{"formula": "InGa₅N₅Sb", "sg": "#156", "xc": "r2SCAN meta-GGA", "formation energy [eV per atom]": -0.31}
{"formula": "In₄Se₃S", "sg": "#6", "xc": "MS-B86bl", "remark": "doubtful: it includes the strain energy of another functional's geometry", "energy of mixing from InS and InSe in the R-3m structure [meV/atom]": 2.366}
{"formula": "Zn₂LaCu", "sg": "#216", "xc": "DFT (PBEsol)", "calculated band gap [eV]": 0.00}
{"formula": "AuBiS₂", "sg": "#166", "case": "-0.75% biaxial strain parallel to (0001)", "xc": "r2SCAN meta-GGA", "volume [Å³ per atom]": 28.3}